Computed values

Cl3 K1 Mn1 (100) surface (P4/mbm), 6.9 Å thick layer; BLYP (remark: not the ground state); magnetic moment 1.0 μB/atom
Pt1 U1 (Cmcm); hybrid DFT (HSE06) (remark: doubtful: this method may have relaxed the cell to another structure than the given one); magnetic moment 0.7 μB/atom; vs experimental value: saturation moment per atom = 0.113 μB (CrB type)
Co1 Cu4 Ni5 (110) surface (P4/mmm), 3.5 Å thick layer; DFT (r2SCAN); magnetic moment 0.6 μB/atom
PdNi2 (Immm), (100) surface, 6.5 Å film; DFT (r2SCAN); magnetic moment 0.7 μB/atom
I6 Rb2 Re1 (111) surface (Fm-3m), 13.0 Å thick layer; HSE12 (remark: not the ground state); magnetic moment 0.3 μB/atom
Ni3Cu (P4/mmm), (110) surface, 7.0 Å film; DFT (r2SCAN); magnetic moment 0.5 μB/atom
Co1 Fe1 Ni5 Pd2 (Cm); hybrid DFT (HSE06); magnetic moment 1.2 μB/atom
Mo2 S4 Se1 Te3 V2 (Pm); rev-vdW-DF2; magnetic moment 0.1 μB/atom
Cr1 Hf1 P1, slab model of the (001) surface, around 8 angstroms thick, outermost hafnium swapped out for iron; DFT (r2SCAN) (remark: doubtful); magnetic moment 0.7 μB/atom
Cd3 Mn1 Ni1 Zn3 (Amm2); DFT-PBEsol; magnetic moment 0.4 μB/atom
Cu4 Mn1 Te4 (001) surface (I-42m), 17.7 Å thick layer; DFT-PBEsol; magnetic moment 0.4 μB/atom
Cl6 Hg1 K2 Mn1 (110) surface (P-1), 3.6 Å thick layer; DFT (r2SCAN) (remark: not the ground state); magnetic moment 0.5 μB/atom
FeIrMnGa (F-43m); OFR2; magnetic moment 1.5 μB/atom
Li2NiO3 (C2/m), (010) surface, 8.4 Å film; EV93 (remark: doubtful: the run may have ended in a false, metastable or unconverged electronic or spin state); magnetic moment 0.3 μB/atom
Co2 Fe7 (10-10) surface (P-3m1), 3.4 Å thick layer; HSE03; magnetic moment 2.8 μB/atom
RbNiBr3 (P63/mmc), (10-10) surface, 6.3 Å film; HISS (remark: not the ground state); magnetic moment 0.4 μB/atom
Co3 Ni2 Pt1 (110) surface (C2/m), 9.7 Å thick layer; hybrid DFT (HSE06); magnetic moment 1.4 μB/atom
Al1 Gd1 Pd1, slab model of the (10-10) surface, around 12 angstroms thick, outermost gadolinium swapped out for yttrium; DFT (r2SCAN); magnetic moment 1.6 μB/atom
Co4 Ir1 Ru2 (11-20) surface (R3m), 6.5 Å thick layer; optPBE-vdW; magnetic moment 0.9 μB/atom
Co1 O4 Sb1 (C2/c); DFT (r2SCAN); magnetic moment 0.3 μB/atom
Ni6 Pt1 Zn2 (100) surface (C2/m), 7.6 Å thick layer; DFT-PBEsol; magnetic moment 0.3 μB/atom
Co2 Fe1 Pt1 (P4mm); optB86b-vdW; magnetic moment 1.6 μB/atom
Fe1 Pt4 Zn1 (P4/mmm); HSE03; magnetic moment 0.7 μB/atom
VMnRuZn (F-43m), (110) surface, 8.3 Å film; DFT-PBEsol (remark: doubtful); magnetic moment 0.5 μB/atom
Mg1 Mn1 P1 (100) surface (P4/nmm), 7.4 Å thick layer; HSEsol; magnetic moment 1.2 μB/atom
TbHO2 (P21/m), (010) surface, 7.3 Å film; hybrid DFT (HSE06); magnetic moment 1.5 μB/atom
Eu1 Rb1 S2 (11-20) surface (R-3m), 4.1 Å thick layer; DFT (r2SCAN); magnetic moment 1.5 μB/atom
MgSc3Fe2 (P4/mmm), (110) surface, 6.6 Å film; hybrid DFT (HSE06); magnetic moment 0.5 μB/atom
Fe1 Ga4 Ir1 Y2 (110) surface (Amm2), 8.9 Å thick layer; HISS (remark: not the ground state); magnetic moment 0.4 μB/atom
Mn1 Te2 (P-3m1); LDA (VWN); magnetic moment 1.0 μB/atom
Au5 Co1, slab model of the (101) surface, approximately 11 Å thick, {331} in cubic notation, with nickel replacing the outermost gold; hybrid DFT (HSE06); magnetic moment 0.5 μB/atom
Co1 Ge1 Mn1 Ti1 (110) surface (F-43m), 6.1 Å thick layer; optPBE-vdW; magnetic moment 0.4 μB/atom